Simulation summary

## Cu (copper) in Fm-3m, (111) coherent twin boundary, under 2% compressive biaxial strain in the plane
RPBE on r2SCAN geometries results
remark: not checked against measurements
fault energy per unit area: 17.5 mJ/m²

## thermal ALD of Mo on Mo(110) from MoO2Cl2, then N2H4, doses: 10 Pa for 2 s then 100 Pa for 10 s, with 5 s purges
a mean-field microkinetic model on r2SCAN+rVV10//rev-vdW-DF2 (worse than guessing on published processes) results
remark: this model missed its lab check; saturation is unsure, as dense layers rebuild the surface; no growth of Mo, with solid MoN favoured; that may be false, as this functional puts deposition too far uphill; not yet steady
net Mo atom uptake per ALD cycle at 100 °C: 0.0056 atoms/nm²

## In in place of one Ru atom 0.2 Å below the Ru/Si-terminated CsCl-type RuSi(110) surface, In relaxes off the site
RPBE on rescaled rev-vdW-DF2 geometries results
remark: the same calculation in rev-vdW-DF2 missed its lab check on pure metals
substitution energy of In for Ru (In referenced to gas-phase InH₃ minus 3/2 H₂, Ru to solid Ru): -0.56 eV
segregation energy relative to the equivalent site 4.2 Å below the surface (negative if this site is favored): -3.28 eV

## Ru cluster of 3 atoms on the Si(111) surface, each top Si site bearing a single CH₃, lowest heaped or upright form
r2SCAN+rVV10 results
shortest intracluster Ru–Ru distance: 2.32 Å
shortest distance to a surface H atom: 2.16 Å
Bader charge transfer from the cluster to the support (positive when the cluster loses electrons): 0.03 e
Σm_Hirshfeld over the cluster atoms (spin only): 7.8 μ_B
metal–support adhesion energy of the whole cluster, with the free cluster held in its adsorbed shape (positive if bound): 0.94 eV

## methylated amorphous SiO2 (a model of SiOCH), with 2.8 Si-CH3 and 1.4 OH per nm², carrying the product of O-H* + Ru(C6H6)(chd) → O-Ru(C6H6)(chd·H)*, reaction Ru(C6H6)(chd·H)* + H2 → RuH(C6H6)(chd·H)* + H* (with that H on an atom that held the fragment), 1.45 nm² cell
ωB97M-V//r2SCAN+rVV10 results
remark: not checked against measurements; a lower path may exist; one patch of a glass that a learned potential made; the slab may have a lower form
surface reaction barrier starting from the adsorbed state: 1.35 eV
saddle-point energy relative to the isolated reactants: 1.26 eV

## gas-phase reaction TaF4(NiPr2) → TaHF4 + iPrN=CMe2
transition-state theory on PBE0-D3(BJ) results
remark: not checked against measurements; the saddle lies below the separated products
log10 of the HPL rate constant k∞ in s⁻¹ at 200 °C: -6.8
log10 of the HPL rate constant k∞ in s⁻¹ at 300 °C: -3.3
log10 of the HPL rate constant k∞ in s⁻¹ at 400 °C: -0.8

## gas-phase dissociation tfac⁺ (rearranged) → CH3C(O)CHCO⁺ + CF3, parent molecule: the neutral radical of the trifluoroacetylacetonato ligand
ωB97M-V//ωB97X-D3(BJ) results
remark: not checked against measurements
fragmentation energy at 0 K: 1.87 eV

## the Σ13 (431)[-111] symmetric tilt grain boundary in fcc Ag
r2SCAN + Landauer transport results
remark: this method missed its lab check
Sharvin-corrected specific resistance: 0.135 fΩ m²
mean reflection coefficient for electrons: 10.8 %
specific Landauer conductance (per unit area): 0.7982 ×10¹⁵ S/m²